First-principles data

When (dimethylamino)trimethylsilane adsorbed on bare Cu(110) (1.08 nm² cell) is calculated with r²SCAN+rVV10, the adsorption energy for molecular (undissociated) adsorption, negative if favourable is -1.29 eV.
When H interstitial defect in amorphous InGaZnO4, cooling rate = 3 K/ps (168-atom supercell, sample 4) is calculated with HISS (remark: a learned potential made the glass; the activation energy is too high, to judge by measurements), the activation energy for long-range migration out of the deepest trap site, charge +1 is 1.36 eV.
When HBr on Si(100)-(2×1) where every dimer carries one OH on one atom and one H on the other, the OH always on the same side of the row (coverage 0.85 per nm², reacted: split into Br (unbound) and H (on O), 1 Br-H bond opened) is calculated with r²SCAN+rVV10 (remark: not checked against measurements; other products may be lower), the reactive adsorption energy E_ads vs. gas-phase adsorbate (more negative = stronger binding) is -0.53 eV.
We ran B3LYP-D4/C-PCM on the first intermediate in the aqueous cleavage of the Si-Si bond of SiF2-Si on an edge of a ten-atom cage cut from silicon and capped with H, as on a (100) face (a cluster model of silicon) by HF2⁻ (3 further explicit waters, etchant at 1 mol/L, associative path; at this point: adduct) and found that its Si–Si distance to the leaving group is 2.362 Å.